Simulation summary

According to r²SCAN+D3(BJ), trigonal BaGaGeH (11-20) (P3m1, no. 156) (4.3 Å thick film) has a surface energy of 0.85 J/m².

According to PET-OMAD-S (machine-learned potential), hexagonal V4C2PS (11-20) (P-6m2, no. 187) (6.1 Å thick film) has a surface energy of 2.41 J/m².

At the EAM (force field) level, trigonal CoPdNi2 (11-20) (P3m1, no. 156) (6.4 Å thick film) shows a surface energy of 1.85 J/m².

According to GGA-PBEsol, half-Heusler TaIrGe (110) (12.6 Å thick film) has a surface energy of 2.63 J/m².

According to r²SCAN, trigonal IrAg2CuAl4 (11-20) (P3m1, no. 156) (10.5 Å thick film) (remark: doubtful: the cells may differ in a second way, such as a distortion that only some of them made, so their differences needn't come from the stated change) has a surface energy of 1.38 J/m².

At the mBEEF level, the (100) surface of CaMnSb2 (P4/nmm) (8.6 Å film) (remark: not the ground state; doubtful: it includes the strain energy of another functional's geometry) shows a surface energy of 0.83 J/m².

According to MACE-MPA-0 (machine-learned potential), tetragonal SrMgPdGe2 (100) (I-4m2, no. 119) (6.4 Å thick film) has a surface energy of 0.88 J/m².

At the r²SCAN level, the (100) surface of Ca3N2 (C2/m) (4.9 Å film) shows a surface energy of 0.97 J/m².

According to r²SCAN, the (101) surface of Ag2CdI4 (I-42m) (22.7 Å film) has a surface energy of 0.11 J/m².

At the r²SCAN level, orthorhombic La3PSe2 (001) (Immm, no. 71) (6.4 Å thick film) shows a surface energy of 0.81 J/m².

At the TM level, the (001) surface of WIr2Al8 (Immm) (16.5 Å film) (remark: doubtful: it includes the strain energy of another functional's geometry) shows a surface energy of 2.26 J/m².

According to GGA-PBEsol, monoclinic In4GaAs4Sb (010) (Cm, no. 8) (8.6 Å thick film) has a surface energy of 0.50 J/m².

At the SevenNet-0 (machine-learned potential) level, tetragonal Ti3VCo4 (110) (P4/mmm, no. 123) (8.3 Å thick film) shows a surface energy of 1.34 J/m².

At the HSE level, tetragonal Mg2Pd (100) (I4/mcm, no. 140) (12.6 Å thick film) (remark: doubtful: it includes the strain energy of another functional's geometry) shows a surface energy of 1.26 J/m².

According to HSE, orthorhombic Ta5Co (010) (Cmmm, no. 65) (13.3 Å thick film) (remark: doubtful: it includes the strain energy of another functional's geometry) has a surface energy of 2.74 J/m².

According to r²SCAN, trigonal NiAl5 (10-10) (P-3m1, no. 164) (4.9 Å thick film) has a surface energy of 1.10 J/m².